- HfZn (space group Pm-3m): r2SCAN ħω_p (intraband, unscreened) 2.78 eV, lowest plasmon frequency 16.13 eV, fraction of incident sunlight absorbed by an opaque specimen 44 %, T_vis of a 10 nm film 17 %, absorptive part ε_2 of the interband dielectric function averaged from 800 to 2500 nm 30
- Sr2CuAgSb2 (space group P-6m2): r²SCAN+rVV10 bulk elastic modulus 52 GPa
- Sr2La4Bi3O2 (space group I4/mmm): r²SCAN+rVV10 single-crystal elastic constant C11 102 GPa, single-crystal elastic constant C12 46.5 GPa, single-crystal elastic constant C13 30.8 GPa, single-crystal elastic constant C33 97.6 GPa, single-crystal elastic constant C44 28.7 GPa, single-crystal elastic constant C66 34.3 GPa
- ZrTiFe (space group Imma): r2SCAN Zr 4d electron count per atom (filled states) 3.2, centre of gravity of the occupied Zr 4d states with respect to the Fermi energy -1.54 eV, Ti 3d electron count per atom (filled states) 2.9, centre of gravity of the occupied Ti 3d states with respect to the Fermi energy -1.40 eV, Fe 3d electron count per atom (filled states) 6.8, centre of gravity of the occupied Fe 3d states with respect to the Fermi energy -2.19 eV